Computed values

H/Si(001)-(2×1) (fully covered apart from the reacting sites), band of the scissor of BH2 bonded to Ge and Si (one mode per cell) at the reacting site after the step BH3(g) → BH2* + H* (at the two atoms of one dimer (bare Si and bare Ge)), 2.4 nm² surface cell by r2SCAN+rVV10 (remark: not checked against measurements; this method's intensities are noisy on Si and Ge, and weak ones by twofold or more; the product may have lower forms) → absolute IR intensity A per cell (E-field perpendicular to the surface) 8.8 km/mol